Calculated properties

CuAu-ordered InGaP2 in P-4m2 by DFT (PBE) -> calculated density 4.348 g/cc, mean nearest-neighbor separation 2.449 Å, average distance from In to its 4 nearest neighbors 2.553 Å, average distance from Ga to its 4 nearest neighbors 2.414 Å
GaAlN2(100) in Pmn2_1, #31, 9.5 Å film by HSE06@PBE -> calculated band-gap energy 3.57 eV
GeSSe, neutral S vacancy (V_S) in a sheet, 36-atom cell by DFT (PBE) (remark: doubtful) -> workfunction 4.94 eV
InGaAl2N4 in Pm, #6, Sn replacing Ga (Sn_Ga), 1 in 4 by SCAN (remark: doubtful: it includes the strain energy of another functional's geometry) -> energy of substitution 2.88 eV
MnCdV2O7 in C2, #5 by DFT (PBE) -> Poisson's ratio (Hill) 0.385, longitudinal sound velocity vl (polycrystalline) 5.053 km/s, polycrystalline shear wave velocity 2.183 km/s, ΘD (elastic) 307.5 K
BiSb3S2Te4 in Cm by PET-OMAD-S (machine-learned potential) -> formation energy per atom -0.18 eV atom⁻¹
GeSiO4 in Cmmm, #65, neutral O vacancy (V_O) (next to 2 Ge and 1 Si), 48-atom cell, from the pure elements by DFT (PBE) -> formation energy E_f 4.15 eV
B2 CoAl(110) in Pm-3m, #221, 6.0 Å film by r2SCAN meta-GGA -> density of electronic states g(E) within roughly 0.2 eV on either side of the Fermi level 0.734 states/eV per atom
Nb4WCN4 in P3m1, #156, neutral O interstitial (O_i), 40-atom cell, from the pure elements by DFT (PBEsol) -> formation energy E_f 2.17 eV
K3TaNbSbO9 in Amm2, #38 by HSE06@PBE -> calculated band-gap energy 4.13 eV
PbGeSSe(100) in Pmn2_1, #31, 4.1 Å film by HSE06 hybrid DFT -> calculated band-gap energy 1.73 eV
Na3LiH4 in Pm-3m by PET-OMAD-S (machine-learned potential) -> VRH shear modulus G 18.80 GPa, Hill-averaged Young's modulus 44.56 GPa, highest phonon frequency at q = 0 for the cell used in the calculation 897.0 cm-1